DFT results

r2SCAN+rVV10 predicts that the etch step (*Si)2(*SiBr)SiBr + H(g) → Si-H-Si, with the radical bridging the two atoms whose bond has parted (H• breaking the Si-Si dimer bond) on Si(100)-(2×1), with one Br on each dimer atom (1.18 nm² cell) has a zero-point energy change upon adsorption prior to reaction of 0.03 eV.